First-principles data

According to r2SCAN, the (10-11) surface of hexagonal Li3P in P63/mmc (ending in Li over 2 Li, from the bulk band edges) has a CBM depth below vacuum of 1.92 eV.
At the HSE06 level, the (102) surface of CaCuSi4O10 in P4/ncc (ending in O over O and Cu, from the bulk band edges) shows a CBM depth below vacuum of 2.99 eV.
According to r2SCAN+rVV10, a (0001) slab of GeAs4Te7 in P-3m1 (Te termination above As, Te and As, from the bulk band edges) has a CBM depth below vacuum of 4.40 eV.
At the r2SCAN level, a (001) slab of Ba2Ag2CoO2Se2 in I4/mmm (a half-occupied layer of Se termination above Ba, from the bulk band edges) shows a CBM depth below vacuum of 3.55 eV.
At the r2SCAN level, a (001) slab of LiGaAs2O7 in C2 (a half-occupied layer of LiGa termination above O, from the bulk band edges) shows a CBM depth below vacuum of 5.04 eV.
At the r2SCAN+rVV10 level, a (10-1) slab of Na3YBr6 in P21/c (Br termination above Br, from the bulk band edges) shows a CBM depth below vacuum of 2.83 eV.
According to HSE06, a (02-21) slab of Li2(BH4)(NH2) in R-3 (H termination above 2 H, from the bulk band edges) has a CBM depth below vacuum of 1.23 eV.
At the r2SCAN level, a (10-10) slab of hexagonal K2SiF6 in P63mc (a half-occupied layer of K termination above F, from the bulk band edges) shows a CBM depth below vacuum of -0.93 eV.
According to HSE06, the (0001) surface of CsNdO2 in P63/mmc (ending in half a plane of Cs over O, from the bulk band edges) (remark: 4f levels left out) has a CBM depth below vacuum of -1.47 eV.
At the HSE06 level, the (10-10) surface of MgZnCoF6 in P-31c (ending in ZnF2 (out of ZnCoF4) over CoF2 (out of ZnCoF4) and Mg2F4, from the bulk band edges) shows a CBM depth below vacuum of 1.99 eV.
According to r2SCAN, a (010) slab of Ca3InN3 in Cmcm (Ca termination above Ca2N3, from the bulk band edges) has a CBM depth below vacuum of 2.88 eV.
According to r2SCAN, a (110) slab of cubic SnO2 in Pa-3 (O termination above Sn2O2, from the bulk band edges) has a CBM depth below vacuum of 5.93 eV. In the lab, SnO2 (P42/mnm) shows an electron affinity of 4.8 eV.
At the r2SCAN+rVV10 level, a (010) slab of Ba2Sb3 in P21/c (Sb termination above Sb (out of BaSb), Ba (out of BaSb) and Sb, from the bulk band edges) shows a CBM depth below vacuum of 3.14 eV.
At the r2SCAN+rVV10 level, a (102) slab of příbramite (CuSbSe2) (Se termination above 2 Cu, from the bulk band edges) shows a CBM depth below vacuum of 4.18 eV. Experiment gives CuSbSe2 (Pnma) an electron affinity of 3.84 eV (hydrazine solution-processed film, from valence band edge plus gap).
At the r2SCAN level, a (010) slab of PdAuF5 in P-1 (a half-occupied layer of Au termination above F, from the bulk band edges) shows a CBM depth below vacuum of 6.30 eV.
At the HSE06 level, a (11-23) slab of huntite-type YAl3(BO3)4 (O termination above a half-occupied layer of O, Y (out of YO), a half-occupied layer of B, a half-occupied layer of O, a half-occupied layer of O, AlBO (out of Al2BO), O (out of 3 O) and O, from the bulk band edges) shows a CBM depth below vacuum of 1.00 eV.
According to HSE06, the (10-1) surface of NbO2 in P21/c (ending in O over O and Nb, from the bulk band edges) has a CBM depth below vacuum of 4.43 eV.
According to HSE06, a (100) slab of La2HfSe5 in Pnma (HfSe termination above 2 Se, from the bulk band edges) has a CBM depth below vacuum of 4.33 eV.
According to r2SCAN+U, a (11-20) slab of Bi3Mn2Sb3O14 in R-3m (a half-occupied layer of Bi2Sb2 termination above 2 O, from the bulk band edges) has a CBM depth below vacuum of 2.89 eV.
At the r2SCAN level, a (001) slab of high-temperature BaSiO3 (O termination above Ba, from the bulk band edges) shows a CBM depth below vacuum of 0.16 eV.
According to HSE06, a (001) slab of beta-Mg2SiO4 (a half-occupied layer of Mg2O8 termination above Mg, from the bulk band edges) has a CBM depth below vacuum of 1.35 eV.
At the r2SCAN level, the (100) surface of Ge3O4 in P42/mbc (ending in Ge (out of GeO2) over 2 O (out of GeO2) and Ge, from the bulk band edges) shows a CBM depth below vacuum of 2.43 eV.
At the r2SCAN level, a (010) slab of Bi6Cr2O15 in Ccc2 (O termination above Bi, from the bulk band edges) shows a CBM depth below vacuum of 4.04 eV.
According to HSE06, the (110) surface of Cu2CdGeS4 in I-42m (ending in half a plane of Cu over S, from the bulk band edges) has a CBM depth below vacuum of 4.56 eV.